First-principles data

r²SCAN gives Cr2FeCo9N3 (P-3m1) a net moment of 1.57 μB per atom.

GAM gives beta-cristobalite-type GeO2 (I-42d) an elastic constant C33 of 56.94 GPa, an elastic constant C44 of 23.12 GPa, a Poisson's ratio (Hill average) of 0.229, a longitudinal speed of sound in a polycrystal of 4.101 km/s, a transverse speed of sound in a polycrystal of 2.430 km/s and an elastic Debye temperature of 313.6 K. Measurements on GeO2 (amorphous) find a Poisson's ratio of 0.209 (298 K). Measurements on GeO2 (rutile, P42/mnm) find a longitudinal speed of sound of 8.56 km/s (293 K, Hill average of single-crystal elastic constants, ultrasonic pulse) and a transverse speed of sound of 4.85 km/s (polycrystal). Measurements on GeO2 (tetragonal, P42/mnm) find a Debye temperature of 870 K.